Computed values

With r²SCAN+rVV10 on rescaled rev-vdW-DF2 geometries, we obtain for As in place of one Ti atom 0.2 Å below the TiN(100) surface (As relaxes off the site) (remark: the same calculation in rev-vdW-DF2 missed its lab check on pure metals; run without spin, though it may be magnetic) a formation energy of substitutional As at the Ti site relative to AsH3(g) − 3/2 H2(g) and Ti(s) of 3.65 eV and a segregation energy ΔE_seg referenced to a like site 4.2 Å beneath the surface (negative values favour this site) of -3.02 eV. With r²SCAN+rVV10, we obtain for t-phase (P42/nmc) Hf0.5Zr0.5O2 with Al and Sc dopants on 3.12% and 3.12% of the cation sites and compensating vacancies on 1.56% of the O sublattice (stress-free, one quasi-random Hf15Zr15AlScO63 cell) (remark: the tetragonal cell is distorted, and is tetragonal only on average) a volume/cation of 33.17 Å^3. Calculations on a C atom (in CH3Ga; bonded to 3 H and Ga) of reacted GaMe3 (split into CH3Ga (on Rh) and 2 × CH3 (on Rh)) on pristine rhodium (111) substrate (coverage 1.01 per nm²) with r²SCAN+rVV10 (remark: other products may be lower) yield a C-H bond distance of 1.09 angstrom, a C-Ga bond distance of 1.95 angstrom and a vertical distance above the highest heavy atom of the adsorbate-free surface of 3.9 angstrom. With r²SCAN-D4//ωB97X-D3(BJ), we obtain for gaseous Ti(vinyl)Cl3 (name: trichloro(vinyl)titanium) (remark: not checked against measurements) an IE_v of 10.23 eV, an IE_ad (rearranged cation structure) of 9.10 eV, a vertical electron affinity (VEA) of 1.66 eV, an adiabatic EA of 2.09 eV and a vertical detachment energy of the anion of 2.40 eV. With scalar-relativistic ωB97M-V, we obtain for the isolated neutral Sb–Ta diatomic system (lowest electronic state found, relative to the separate atoms) (remark: not checked against measurements; lacks spin-orbit coupling, which matters here) an interaction energy at a separation of 1.1 Å of 187.0 eV, an interaction energy at a separation of 1.2 Å of 123.6 eV, an interaction energy at a separation of 1.3 Å of 81.79 eV, an interaction energy at a separation of 1.4 Å of 54.06 eV, an interaction energy at a separation of 1.5 Å of 35.84 eV and an interaction energy at a separation of 1.6 Å of 23.69 eV. With r²SCAN, we obtain for an O vacancy occupied by a single H atom in amorphous In-Ga-Zn-O (In:Ga:Zn = 4:1:1) (charge +1, with H bonded to In at 1.86 Å, In at 1.90 Å, and 2.69 Å from the nearest O) (remark: a learned potential made the glass; this method's wavenumbers just missed their lab check) a maximum harmonic vibrational wavenumber of H of 1572 1/cm and a net Bader charge of H of -0.43 e. Calculations on gaseous NiCl2(NH3) (name: amminedichloronickel) with CCSD(T)//ωB97X-D3(BJ) (remark: not checked against measurements) yield an IE_v of 10.21 eV, a vertical electron affinity (VEA) of 1.97 eV, an adiabatic EA of 2.04 eV and a vertical detachment energy of the anion of 2.22 eV. With r²SCAN, we obtain for Sb on Si's site in alpha-quartz SiO2 [P3221] (net spin 1 μB at charge 0 and 0 μB at charge -1, in a metastable form at charge 0) (remark: this method missed its lab check) a (-/0) charge transition level above the VBM of 3.28 eV and a (-/0) charge transition level below the CBM of 3.33 eV. Calculations on the reaction Cu(acac)2* → Cu(CH3C(O)CHC(CH2)O)(acac)* + H* on Al-terminated θ-CuAl2(001) precovered with 5.5 CH3 per nm² (1.83 nm² cell, acac: acetylacetonate) with harmonic transition-state theory on RPBE//rev-vdW-DF2 (remark: the surface itself rearranges; the layer rearranges into a higher form than its reference, and a lower one may exist; may be too fast, as any rise to the separated fragments isn't counted) yield a log10 of the reactive sticking coefficient at 300 °C, neglecting site blocking by the layer of -19.7. With RPBE//r²SCAN+rVV10, we obtain for the reaction pyrrole → NC4H4* + H* (by N-H scission) on clean (110) surface of tungsten (1.13 nm² cell) (remark: r2SCAN+rVV10 missed its lab check on barriers) an activation barrier relative to the adsorbed state of 1.03 eV and a ΔETS (vs. separated reactants) of 0.02 eV. Calculations on rutile-type TiO2 ((110) film clamped to the lattice of WO2, space group Imma, the ideal rutile cell's axes a ≤ b, single domain at 0 K and fixed strain) with r²SCAN+rVV10 with PBEsol's Born charges and ε∞ (remark: this method missed its lab check; undoped rutile TiO2 comes out much too soft) yield an orientationally averaged static dielectric constant of 58.4, a static dielectric constant perpendicular to the film of 64.0, a total (electronic + ionic) dielectric constant along a of 47.8, a static dielectric tensor component εbb of 47.8 and a static dielectric constant along c of 79.6. Calculations on the aqueous reaction between the OH⁻ anion and SiH3-F that breaks the Si–F bond (3 further explicit waters, etchant at 1 mol/L, associative path) with DLPNO-CCSD(T)/CBS//B3LYP-D4 plus ωB97M-V/SMD solvation (remark: this method missed its lab check) yield a ΔG of the reactant complex vs. separated reactants (25 °C) of 32.0 kJ mol⁻¹, a ΔGIM relative to the sum of the isolated reactants (adduct intermediate, T = 25 °C) of -18.4 kJ mol⁻¹, a ΔG‡(TS2) with respect to the separated reactants for Si–F bond scission at 25 °C of -4.2 kJ mol⁻¹ and a ΔG(separated reactants → product complex) at 25 °C of -29.1 kJ mol⁻¹. With harmonic transition-state theory on r²SCAN+rVV10//rev-vdW-DF2, we obtain for the reaction Rh(Me-amd)(CO)2* + H* → Rh(CO)2* + HMe-amd* on Al/Rh-terminated RhAl(110) (HMe-amd: N,N'-dimethylacetamidine, Me-amd: N,N'-dimethylacetamidinate) (remark: the same calculation in rev-vdW-DF2 missed its lab check on barriers; the saddle is only one stage's, and another may be higher; DFT didn't follow the whole path) a log10 of the forward rate constant in s⁻¹ at 200 °C, per site at unit coverages of 0.4, a log10 of the forward rate constant in s⁻¹ at 300 °C, per site at unit coverages of 2.7, a log10 of the forward rate constant in s⁻¹ at 400 °C, per site at unit coverages of 4.4 and a 300 °C reverse rate constant per site at unit coverages, log10(k/s⁻¹) of 3.4. Calculations on S on C's site at the double Shockley stacking fault (6,2) on (0001) in SiC [P63mc] (4H polytype, Zhdanov numbers counted towards the Si face, charge 0) with HSE06 on r²SCAN geometries (VASP) (remark: not checked against measurements; the charge may not stay on the guest; a lower structure may be missing) yield a stacking-fault segregation energy (site closest to the fault plane, bulk h-site reference, negative if favorable) of -0.887 eV. With rev-vdW-DF2, we obtain for the reaction W((CH3)3CN)(N(CH3)2)2* → W(N(CH3)2)2* + (CH3)3CN* on Si-terminated tetragonal WSi2(112) a breaking W-N bond distance at the TS of 2.28 angstrom, a ν‡ (magnitude of the imaginary frequency, fixed slab) of 133 1/cm, a transition-state net Bader charge of the adsorbate of -1.94 e and an E_ZPE(TS) − E_ZPE(IS) of -0.07 eV. Calculations on the reaction C4H4N* + H2O → pyrrole + OH* at a full inhibitor layer of pyrrole (bound by pyrrole → C4H4N* + ½ H2; 4.0 per nm²) on bare Cu(111) (1.48 nm² cell, gas at 10 Pa) with transition-state theory on rev-vdW-DF2//r²SCAN+rVV10 (remark: r2SCAN+rVV10 missed its lab check on layers' densities and losses; includes a rearrangement of the surface) yield an Arrhenius parameter Ea for the rate constant from the adsorbed state at 250 °C of 0.13 eV and a lg(k/s⁻¹) for the reaction starting from the adsorbed state, 250 °C of 11.9. Calculations on Co(CO)3(NO) adsorbed on bare Ir(111) (coverage 0.98 per nm², intact) with r²SCAN+rVV10 (remark: at best metastable, as a reacted form is lower in r2SCAN+rVV10) yield a length of the shortest adsorbate-to-surface C-Ir bond of 1.91 angstrom, a largest change in Co-C bond length on adsorption of 0.265 angstrom, a largest change in C-O bond length on adsorption of 0.026 angstrom and a largest change in Co-N bond length on adsorption of -0.022 angstrom. With PBEsol, we obtain for the band of the bend of OH bonded to two Hf (the lower in wavenumber of 2 such; one mode per cell) at the reacting site before the step O-H* + ZnEt2 → O-ZnEt* + C2H6 on hydroxyl-terminated monoclinic HfO2(-111) with 2.3 terminal and 2.3 bridged OH per nm² (1.3 nm² cell) (remark: not checked against measurements) an infrared intensity I⊥ (per cell, field perpendicular to the surface plane) of 25 km/mol. Calculations on the reaction TiCl3(OSiH3)(g) → TiCl2(OSiH3)(g) + Cl(g) with PBE0-D3(BJ)//ωB97X-D3(BJ) (remark: not checked against measurements) yield a bond dissociation energy at 0 K of 3.93 eV. Calculations on Pd substituting for Al at the (110) antiphase boundary in IrAl [Pm-3m] (with a shift of 1/2[1-11], after sliding sideways from the ideal structure) with PBEsol on r²SCAN geometries (remark: not checked against measurements; the reference site may not be converged) yield a segregation energy at the site closest to the fault plane (negative = bound) of 0.193 eV. Calculations on the point defect Se_Ge in GeSi3 [P-4m2] (an ordered alloy) with r²SCAN yield a N_unpaired (q = +2) of 0.0, a N_unpaired (q = +1) of 1, a N_unpaired (q = 0) of 0.0 and a μ_Se in the PAW sphere at defect charge state q = +1 of 0.02 Bohr magnetons. With r²SCAN, we obtain for a Zn atom (bonded to 4 O; 2.75 Å from the defect) at interstitial H (charge -1; as H on metal; nearest metals Zn at 1.7 Å, Zn at 1.8 Å, Zn at 2.7 Å, Zn at 3.1 Å and Zn at 3.2 Å) in a-In–Ga–Zn–O with cation ratio In:Ga:Zn = 5:1:6 (remark: not checked against measurements; a learned potential made the glass; usually not the lowest form at this charge; without the cell's charged background, about 0.2 eV higher per unit of positive charge; with the core hole its sign may differ) an initial-state ΔBE(Zn 1s) vs. the Zn mean in the defect-free film of 0.23 eV and an initial-state chemical shift of the Zn 1s XPS binding energy from the same atom's defect-free value of 0.05 eV. Calculations on the gas-phase ion-pair formation e⁻ + WF6(NMe3) → WF5(NMe3)⁺ + F⁻ + e⁻ with ωB97M-V//ωB97X-D3(BJ) (remark: not checked against measurements) yield a thermochemical reaction threshold ΔE(0 K) of 8.26 eV. With a collision-limit estimate on ωB97M(2)//PBE0-D3(BJ), we obtain for the gas-phase reaction Te(SiH3)Cl → TeCl + SiH3 (remark: not checked against measurements; spin-orbit coupling is treated only roughly) an upper-limit estimate of log10(k∞ / s⁻¹) at T = 200 °C of -10.6, an upper-limit estimate of log10(k∞ / s⁻¹) at T = 300 °C of -5.8 and an upper-limit estimate of log10(k∞ / s⁻¹) at T = 400 °C of -2.4.